Computed values

BaPd5Sn3 (041) (Cmcm) / r2SCAN meta-GGA / surface energy γ 1.00 J m-2
Pa2PtAl3 (P63/mmc) / r2SCAN meta-GGA / heat of formation -0.68 eV atom⁻¹
ErFe5Al7 (Imm2) / r2SCAN meta-GGA / ρ 5.64 g/cc / formation energy ΔE_cp relative to the most competing phases -3 meV/atom / density of states at the Fermi energy 0.37 per eV per atom
MgZn3O4 (Pmn21) / HSE06 hybrid DFT / HSE06 conduction-band complexity factor 1 / HSE06 electron effective mass along the lightest direction 0.29 m0 / maximum eigenvalue of the electron effective mass tensor at the HSE06 level 0.30 m0 / assured HSE06 conduction-band complexity factor 1 / assured electron DOS mass m_de calculated with the HSE06 hybrid functional 0.29 m0 / HSE06 minimum same-k energy spacing from the lowest conduction band to the next near the conduction band minimum (up to 5 eV) 4.34 eV